formula & symmetry & method & mixing energy relative to VZn₂Ga and VHg₂Ga in the P4/mmm structure [meV atom⁻¹] \\
\hline
VZnHgGa & No. 47 & RPA@r2SCAN & 11.42 \\